Q: What does HSE06 on r²SCAN geometries give for an O atom (bonded to 1 Ga and 2 Zn; to 1 Ga and 3 Zn without the defect; 3.37 Å from the defect) at an O vacancy (charge +2; the missing O was bonded to 1 In and 3 Zn; nearest metals Zn at 2.0 Å, Zn at 2.3 Å, In at 2.4 Å, Zn at 2.6 Å and Zn at 3.3 Å) in a-In–Ga–Zn–O with cation ratio In:Ga:Zn = 1:1:4 (remark: such values missed their lab check; a learned potential made the glass)?
A: The ¹⁷O quadrupolar coupling constant C_Q is -3.20 MHz.

Q: What does r2SCAN meta-GGA give for an O atom (bonded to 2 Ga and 2 Zn; 3.46 Å from the defect) at an O vacancy (charge +2; the missing O was bonded to 1 Ga and 2 Zn; nearest metals Zn at 2.0 Å, Ga at 2.0 Å, Zn at 2.5 Å, Zn at 3.2 Å and Ga at 3.2 Å) in amorphous gallium zinc oxide with an atomic Ga:Zn ratio of 1:5 (remark: such values missed their lab check; a learned potential made the glass)?
A: The ¹⁷O quadrupolar coupling constant C_Q is -2.30 MHz and the ηQ is 0.39.

Task: estimate the LAK on r²SCAN geometries result for an O atom (bonded to 1 In and 3 Zn; 3.43 Å from the defect) at an O vacancy (charge +2; the missing O was bonded to 4 Zn; nearest metals Zn at 2.2 Å, Zn at 2.3 Å, Zn at 2.5 Å, Zn at 2.6 Å and Zn at 2.7 Å) in a-In–Ga–Zn–O with cation ratio In:Ga:Zn = 1:3:6 (remark: such values missed their lab check; a learned potential made the glass).
Answer: ¹⁷O quadrupolar coupling constant C_Q -3.20 MHz

Task: estimate the LAK on r²SCAN geometries result for an O atom (bonded to 2 In and 2 Zn at 1.98 to 2.24 Å) in amorphous InGaZnO4 generated with a cooling rate of 3 K/ps (non-defective cell, melt-quench realization 2) (remark: such values missed their lab check; a learned potential made the glass).
Answer: ¹⁷O quadrupolar coupling constant C_Q -2.18 MHz